{"formula": "ZrTiS4Br4", "sg": "C2, #5", "xc": "HSE06+D3", "maximum phonon frequency at Γ (simulation cell) [cm⁻¹]": 595.4, "enthalpy of mixing ΔH_mix from the C2/m end members ZrS2Br2 and TiS2Br2 [meV atom⁻¹]": 4.822}
{"formula": "MnS", "sg": "Cmc21", "xc": "GGA-PBEsol", "maximum phonon frequency at Γ (simulation cell) [cm⁻¹]": 337.8, "maximum local spin moment [μB]": 3.804, "expt.": "MnS (α, Fm-3m): ordered moment = 5 μB (for Mn, 4.2 K)"}
{"formula": "Zr2P2TeSe", "sg": "Imm2, #44", "xc": "MACE-MPA-0 (machine-learned potential)", "maximum phonon frequency at Γ (simulation cell) [cm⁻¹]": 326.2}
{"formula": "ScMnNi2", "sg": "P4/mmm", "xc": "SevenNet-0 (machine-learned potential)", "remark": "doubtful: it relaxed to a cell whose proportions differ from the given one's by over 8%", "maximum phonon frequency at Γ (simulation cell) [cm⁻¹]": 240.8}